Simulation summary

formula	symmetry	theory	result
orthorhombic ordered Zr₀.₂₅Ti₀.₇₅H	#69	r²SCAN	density 4.63 g/cm³; cohesive energy 4.05 eV/atom; states at Fermi level 0.406 per eV per atom
orthorhombic LaIrSi₂ (lanthanum iridium silicide)	#63	r²SCAN+rVV10	density 8.33 g/cm³; energy above competing phases -2 meV/atom; cohesive energy 6.38 eV/atom; states at Fermi level 0.46 per eV per atom
hexagonal TaAlB₄ (tantalum aluminum boride)	#191	r²SCAN, from the Fermi surface	mean plasma frequency 4.91 eV
Li2PtH2	I4/mmm	r²SCAN	highest vibration at Γ, without the longitudinal shift 2070 cm⁻¹; lowest optical vibration 297 cm⁻¹; frequency of H in step with its own copies 1188 cm⁻¹